Calculated properties

| Formula | Functional | Remark | Shortest distance to an Rh atom at the most stable adsorption site [angstrom] | Vertical adatom height in the most favourable adsorption site, referenced to the clean surface's outermost atom [angstrom] | net Bader charge at the lowest-energy adsorption site [e] | Adatom local spin magnetic moment, magnitude, by Hirshfeld analysis at the energetically most favourable site [μB] |
|---|---|---|---|---|---|---|
| Sb/Rh(100) (single adatom) | r2SCAN+rVV10 | the program warned about an electronic state | 2.63 | 1.82 | 0.39 | 0.00 |